Calculated properties

With r²SCAN, we obtain for Sr3Zn4Ge2 (C2/m) a mean Bader charge on strontium atoms of 1.38 e, a mean Bader charge on zinc atoms of -0.40 e and a mean Bader charge on germanium atoms of -1.27 e. Calculations on Tl2Hg2ZrCl6 (C2/m) with r2SCAN+rVV10 yield a mean Bader charge on thallium atoms of 0.72 e, a mean Bader charge on mercury atoms of 0.06 e, a mean Bader charge on zirconium atoms of 2.44 e and a mean Bader charge on chlorine atoms of -0.67 e. Calculations on SmNbO4 (samarium niobate) (C2/c) with r²SCAN yield a mean Bader charge on samarium atoms of 2.28 e, a mean Bader charge on niobium atoms of 2.79 e and a mean Bader charge on oxygen atoms of -1.27 e. Calculations on Ga1 Ni2 (P63/mmc) with r²SCAN yield a mean Bader charge on nickel atoms of -0.19 e and a mean Bader charge on gallium atoms of 0.38 e. With r²SCAN, we obtain for Ga1 Rh2 Zn5 (Pbam) a mean Bader charge on rhodium atoms of -0.70 e, a mean Bader charge on zinc atoms of 0.21 e and a mean Bader charge on gallium atoms of 0.37 e. With r²SCAN, we obtain for TiAgAu (P4/nmm) a mean Bader charge on titanium atoms of 0.97 e, a mean Bader charge on silver atoms of 0.03 e and a mean Bader charge on gold atoms of -1.01 e. With r²SCAN, we obtain for La2 Ni4 Si3 Zn1 (P-4m2) a mean Bader charge on lanthanum atoms of 1.52 e, a mean Bader charge on nickel atoms of -0.59 e, a mean Bader charge on zinc atoms of 0.07 e and a mean Bader charge on silicon atoms of -0.26 e. With r²SCAN, we obtain for ordered Sr0.5Ca0.5In2O4 (R3m) a mean Bader charge on strontium atoms of 1.58 e, a mean Bader charge on calcium atoms of 1.57 e, a mean Bader charge on indium atoms of 1.90 e and a mean Bader charge on oxygen atoms of -1.34 e. With r²SCAN, we obtain for Sc1 Zn5 (P6/mmm) a mean Bader charge on scandium atoms of 1.54 e and a mean Bader charge on zinc atoms of -0.31 e. Calculations on Cs2 Cu2 S4 Ti1 (P42/mcm) with r2SCAN+rVV10 yield a mean Bader charge on cesium atoms of 0.80 e, a mean Bader charge on copper atoms of 0.47 e, a mean Bader charge on titanium atoms of 1.70 e and a mean Bader charge on sulfur atoms of -1.06 e. With r²SCAN, we obtain for Al1 Ni1 Sn1 (F-43m) a mean Bader charge on nickel atoms of -1.60 e, a mean Bader charge on aluminum atoms of 1.62 e and a mean Bader charge on tin atoms of -0.02 e. With r²SCAN, we obtain for Mn5Sb4 (I4/m) a mean Bader charge on manganese atoms of 0.56 e and a mean Bader charge on antimony atoms of -0.70 e. Calculations on Ge2 Ni2 Yb1 (I4/mmm) with r²SCAN yield a mean Bader charge on ytterbium atoms of 1.48 e, a mean Bader charge on nickel atoms of -0.31 e and a mean Bader charge on germanium atoms of -0.43 e. With r2SCAN+rVV10, we obtain for C15H14N2O2S (P-1) a mean Bader charge on carbon atoms of 0.22 e, a mean Bader charge on hydrogen atoms of 0.13 e, a mean Bader charge on oxygen atoms of -1.19 e, a mean Bader charge on nitrogen atoms of -1.33 e and a mean Bader charge on sulfur atoms of -0.03 e. With r²SCAN, we obtain for Al1 As1 O6 Sn1 (P-31c) a mean Bader charge on aluminum atoms of 2.59 e, a mean Bader charge on tin atoms of 2.66 e, a mean Bader charge on arsenic atoms of 2.93 e and a mean Bader charge on oxygen atoms of -1.36 e. Calculations on La5 Ru2 Sb1 (I4/mcm) with r²SCAN yield a mean Bader charge on lanthanum atoms of 1.06 e, a mean Bader charge on ruthenium atoms of -1.78 e and a mean Bader charge on antimony atoms of -1.76 e.